Computed values

When an In atom (bonded to 3 Cl, and to Ir of the surface) of intact adsorbed InCl3 on Ir(111) (clean surface) (adsorbed at an areal density of 0.98/nm²) is calculated with RPBE ΔSCF on r²SCAN+rVV10 geometries (remark: its lab check passed, but had no case like this; its calibration, in a metal, may not carry over; at best metastable, as a reacted form is lower), the In 3d5/2 BE (vs. E<sub>F</sub>, one-point calibration to experiment) is 444.04 eV.
When an interstitial F atom beneath the Mo(111) surface (least tightly bound of 3 adsorbed F per cell (5.8 per nm²), incorporated at its most favorable site up to 2.15 Å into the slab, with the others kept on the surface) is calculated with RPBE on rescaled rev-vdW-DF2 geometries (remark: the same calculation in rev-vdW-DF2 missed its lab check on pure metals; reference state: metastable, as a structure with another adatom moved lies lower), the energy difference ΔE with respect to F at the surface adsorption site is 5.62 eV.